Relaxed structures from a DFT study of HBr adsorbed on bare InAs(110)

They can include metastable forms and reference structures, such as a clean host or a free molecule. Learned potentials proposed many of the starting structures, and made any amorphous part.

A slab (As30BrHIn30), relaxed in r2SCAN+rVV10 with the first 24 atoms held:
62
Lattice="12.9027 0 0 0 12.1648 0 0 0 26" pbc="T T F"
As 2.15 1.718 5.001
As 6.451 1.719 5
As 10.752 1.718 5.001
As 2.151 7.801 5
As 6.451 7.801 5
As 10.752 7.801 5
In 0 0.429 5.724
In 4.301 0.43 5.723
In 8.601 0.43 5.723
In 0 6.512 5.723
In 4.301 6.512 5.723
In 8.602 6.512 5.723
In 2.15 3.001 7.326
In 6.451 3 7.326
In 10.753 3.001 7.326
In 2.151 9.083 7.326
In 6.451 9.083 7.326
In 10.752 9.083 7.326
As 0 4.536 7.421
As 4.301 4.535 7.42
As 8.602 4.535 7.42
As 0 10.617 7.421
As 4.301 10.618 7.421
As 8.602 10.618 7.421
As 10.751 7.611 9.539
In 8.59 0.004 9.567
As 2.156 1.527 9.551
As 6.436 1.542 9.552
As 10.747 1.552 9.564
In 0.018 6.09 9.551
In 4.307 6.069 9.572
In 8.579 6.087 9.553
As 2.162 7.638 9.572
As 6.441 7.643 9.577
In 4.303 12.138 9.581
In 12.896 12.158 9.579
As 12.898 4.475 11.642
As 4.32 4.507 11.701
As 8.58 4.494 11.665
In 10.702 9.202 11.651
As 8.577 10.71 11.731
In 6.457 2.913 11.833
In 10.723 2.937 11.846
In 2.17 2.967 11.785
In 2.15 9.109 11.795
In 6.484 9.121 11.803
As 4.308 10.63 11.756
As 12.901 10.645 11.757
In 0.247 6.363 13.364
In 8.329 6.384 13.401
In 4.308 6.482 13.386
In 4.336 0.453 13.471
In 12.876 0.478 13.467
As 10.746 7.442 13.686
In 8.63 0.189 13.826
As 2.16 1.735 14.129
As 6.484 1.719 14.166
As 10.741 1.758 14.17
As 2.192 7.823 14.154
As 6.385 7.853 14.177
H 10.729 8.399 14.851
Br 8.797 10.549 15.65

A slab (As30BrHIn30), relaxed in r2SCAN+rVV10 with the first 24 atoms held:
62
Lattice="12.9027 0 0 0 12.1648 0 0 0 26" pbc="T T F"
As 2.15 1.718 5.001
As 6.451 1.719 5
As 10.752 1.718 5.001
As 2.151 7.801 5
As 6.451 7.801 5
As 10.752 7.801 5
In 0 0.429 5.724
In 4.301 0.43 5.723
In 8.601 0.43 5.723
In 0 6.512 5.723
In 4.301 6.512 5.723
In 8.602 6.512 5.723
In 2.15 3.001 7.326
In 6.451 3 7.326
In 10.753 3.001 7.326
In 2.151 9.083 7.326
In 6.451 9.083 7.326
In 10.752 9.083 7.326
As 0 4.536 7.421
As 4.301 4.535 7.42
As 8.602 4.535 7.42
As 0 10.617 7.421
As 4.301 10.618 7.421
As 8.602 10.618 7.421
In 4.299 0.002 9.56
As 6.451 1.549 9.566
As 10.754 1.549 9.564
As 2.148 1.551 9.562
In 4.301 6.077 9.563
In 8.596 6.075 9.565
In 12.893 6.082 9.562
As 2.147 7.624 9.558
As 6.449 7.63 9.563
As 10.744 7.632 9.563
In 0.001 12.161 9.566
In 8.601 12.163 9.565
As 4.296 4.529 11.705
As 8.591 4.523 11.705
As 12.898 4.544 11.707
As -0.001 10.619 11.712
As 4.297 10.617 11.686
As 8.597 10.617 11.708
In 2.139 3.001 11.8
In 6.439 2.986 11.814
In 10.749 3.004 11.799
In 2.152 9.087 11.783
In 6.445 9.085 11.797
In 10.75 9.089 11.795
In 8.589 0.428 13.407
In 12.895 0.436 13.406
In 4.313 6.51 13.393
In 8.611 6.505 13.39
In 12.899 6.523 13.401
In 4.267 0.359 13.464
As 2.137 1.73 14.116
As 6.426 1.692 14.132
As 10.739 1.719 14.123
As 2.162 7.801 14.113
As 6.464 7.793 14.121
As 10.75 7.809 14.124
Br 4.053 10.58 15.886
H 4.775 11.546 16.651

A slab (As30BrHIn30), relaxed in r2SCAN+rVV10 with the first 24 atoms held:
62
Lattice="12.9027 0 0 0 12.1648 0 0 0 26" pbc="T T F"
As 2.15 1.718 5.001
As 6.451 1.719 5
As 10.752 1.718 5.001
As 2.151 7.801 5
As 6.451 7.801 5
As 10.752 7.801 5
In 0 0.429 5.724
In 4.301 0.43 5.723
In 8.601 0.43 5.723
In 0 6.512 5.723
In 4.301 6.512 5.723
In 8.602 6.512 5.723
In 2.15 3.001 7.326
In 6.451 3 7.326
In 10.753 3.001 7.326
In 2.151 9.083 7.326
In 6.451 9.083 7.326
In 10.752 9.083 7.326
As 0 4.536 7.421
As 4.301 4.535 7.42
As 8.602 4.535 7.42
As 0 10.617 7.421
As 4.301 10.618 7.421
As 8.602 10.618 7.421
In 4.303 0.004 9.558
As 10.756 1.548 9.563
As 2.151 1.551 9.563
As 6.454 1.552 9.568
In 4.304 6.076 9.565
In 8.599 6.076 9.565
In 12.898 6.081 9.562
As 2.15 7.624 9.559
As 6.452 7.63 9.564
As 10.748 7.631 9.563
In 0.003 12.162 9.565
In 8.603 12.164 9.564
As 0.002 4.543 11.708
As 4.301 4.532 11.71
As 8.598 4.524 11.704
As 0.004 10.62 11.711
As 4.302 10.619 11.683
As 8.602 10.618 11.708
In 2.147 3.001 11.801
In 6.444 2.989 11.817
In 10.755 3.005 11.797
In 2.158 9.088 11.782
In 6.45 9.086 11.798
In 10.755 9.089 11.794
In 8.595 0.429 13.406
In 12.9 0.437 13.405
In 0.004 6.523 13.4
In 4.319 6.513 13.398
In 8.617 6.505 13.389
In 4.275 0.359 13.462
As 2.144 1.728 14.117
As 6.433 1.693 14.132
As 10.745 1.72 14.123
As 2.167 7.806 14.113
As 6.472 7.795 14.122
As 10.756 7.807 14.123
Br 4.101 10.59 15.887
H 4.899 11.534 16.602

A slab (As30BrHIn30), relaxed in r2SCAN+rVV10 with the first 24 atoms held:
62
Lattice="12.9027 0 0 0 12.1648 0 0 0 26" pbc="T T F"
As 2.15 1.718 5.001
As 6.451 1.719 5
As 10.752 1.718 5.001
As 2.151 7.801 5
As 6.451 7.801 5
As 10.752 7.801 5
In 0 0.429 5.724
In 4.301 0.43 5.723
In 8.601 0.43 5.723
In 0 6.512 5.723
In 4.301 6.512 5.723
In 8.602 6.512 5.723
In 2.15 3.001 7.326
In 6.451 3 7.326
In 10.753 3.001 7.326
In 2.151 9.083 7.326
In 6.451 9.083 7.326
In 10.752 9.083 7.326
As 0 4.536 7.421
As 4.301 4.535 7.42
As 8.602 4.535 7.42
As 0 10.617 7.421
As 4.301 10.618 7.421
As 8.602 10.618 7.421
In 4.298 0.003 9.559
As 10.749 1.548 9.563
As 2.148 1.552 9.567
As 6.451 1.551 9.563
In 0.003 6.077 9.565
In 4.298 6.076 9.565
In 8.608 6.08 9.561
As 2.151 7.63 9.564
As 6.453 7.624 9.558
As 10.757 7.631 9.562
In 0 12.163 9.564
In 8.599 12.162 9.565
As 0.004 4.524 11.704
As 4.301 4.532 11.709
As 8.6 4.543 11.707
As 0.001 10.617 11.708
As 4.3 10.619 11.685
As 8.598 10.619 11.711
In 2.158 2.989 11.817
In 6.455 3.001 11.801
In 10.75 3.004 11.797
In 2.153 9.086 11.798
In 6.444 9.088 11.782
In 10.75 9.089 11.794
In 0.008 0.428 13.406
In 8.605 0.436 13.405
In 4.283 6.513 13.398
In 8.6 6.523 13.4
In 12.888 6.505 13.389
In 4.327 0.359 13.464
As 2.169 1.694 14.132
As 6.459 1.728 14.117
As 10.76 1.719 14.123
As 2.131 7.795 14.122
As 6.436 7.804 14.113
As 10.749 7.808 14.123
Br 4.491 10.593 15.891
H 3.657 11.515 16.593

A slab (As30BrHIn30), relaxed in r2SCAN+rVV10 with the first 24 atoms held:
62
Lattice="12.9027 0 0 0 12.1648 0 0 0 26" pbc="T T F"
As 2.15 1.718 5.001
As 6.451 1.719 5
As 10.752 1.718 5.001
As 2.151 7.801 5
As 6.451 7.801 5
As 10.752 7.801 5
In 0 0.429 5.724
In 4.301 0.43 5.723
In 8.601 0.43 5.723
In 0 6.512 5.723
In 4.301 6.512 5.723
In 8.602 6.512 5.723
In 2.15 3.001 7.326
In 6.451 3 7.326
In 10.753 3.001 7.326
In 2.151 9.083 7.326
In 6.451 9.083 7.326
In 10.752 9.083 7.326
As 0 4.536 7.421
As 4.301 4.535 7.42
As 8.602 4.535 7.42
As 0 10.617 7.421
As 4.301 10.618 7.421
As 8.602 10.618 7.421
As 2.15 1.542 9.559
As 6.452 1.548 9.564
As 10.749 1.549 9.563
In 0.004 6.08 9.565
In 4.304 6.086 9.557
In 8.603 6.08 9.564
As 2.152 7.634 9.563
As 6.455 7.634 9.567
As 10.756 7.63 9.563
In 4.304 12.159 9.565
In 8.599 12.159 9.565
In 12.898 12.163 9.562
As 0.005 4.537 11.711
As 4.304 4.536 11.683
As 8.603 4.535 11.708
As 0.003 10.626 11.708
As 4.302 10.614 11.71
As 8.599 10.606 11.704
In 2.16 3.006 11.783
In 6.451 3.004 11.798
In 10.757 3.006 11.794
In 2.148 9.084 11.801
In 6.445 9.071 11.816
In 10.757 9.087 11.797
In 0.006 0.441 13.401
In 4.321 0.431 13.398
In 8.619 0.422 13.389
In 8.596 6.511 13.405
In 12.901 6.52 13.405
In 4.277 6.441 13.462
As 2.169 1.724 14.113
As 6.474 1.713 14.122
As 10.758 1.725 14.123
As 2.145 7.81 14.117
As 6.435 7.776 14.132
As 10.747 7.803 14.122
Br 4.106 4.502 15.883
H 4.917 5.436 16.595

A slab (As30BrHIn30), relaxed in r2SCAN+rVV10 with the first 24 atoms held:
62
Lattice="12.9027 0 0 0 12.1648 0 0 0 26" pbc="T T F"
As 2.15 1.718 5.001
As 6.451 1.719 5
As 10.752 1.718 5.001
As 2.151 7.801 5
As 6.451 7.801 5
As 10.752 7.801 5
In 0 0.429 5.724
In 4.301 0.43 5.723
In 8.601 0.43 5.723
In 0 6.512 5.723
In 4.301 6.512 5.723
In 8.602 6.512 5.723
In 2.15 3.001 7.326
In 6.451 3 7.326
In 10.753 3.001 7.326
In 2.151 9.083 7.326
In 6.451 9.083 7.326
In 10.752 9.083 7.326
As 0 4.536 7.421
As 4.301 4.535 7.42
As 8.602 4.535 7.42
As 0 10.617 7.421
As 4.301 10.618 7.421
As 8.602 10.618 7.421
In 8.622 6.089 9.55
As 6.453 7.611 9.537
In 4.292 0.004 9.566
As 2.138 1.542 9.552
As 10.762 1.527 9.551
As 6.449 1.552 9.564
In 0.008 6.07 9.573
In 4.282 6.087 9.553
As 2.144 7.642 9.577
As 10.766 7.638 9.572
In 0.006 12.138 9.581
In 8.599 12.159 9.579
As 8.601 4.473 11.64
In 6.406 9.2 11.65
As 0.023 4.507 11.701
As 4.284 4.495 11.667
As 4.281 10.71 11.729
In 2.161 2.913 11.833
In 6.425 2.936 11.848
In 10.777 2.966 11.785
In 2.187 9.122 11.803
In 10.756 9.109 11.795
As 0.011 10.63 11.757
As 8.604 10.645 11.757
In 4.035 6.387 13.401
In 8.859 6.361 13.362
In 0.015 6.482 13.386
In 0.04 0.454 13.472
In 8.579 0.477 13.468
As 6.454 7.439 13.682
In 4.333 0.187 13.825
As 10.766 1.736 14.13
As 2.188 1.719 14.166
As 6.444 1.755 14.171
As 10.801 7.823 14.154
As 2.091 7.856 14.178
H 6.441 8.398 14.847
Br 4.49 10.543 15.646
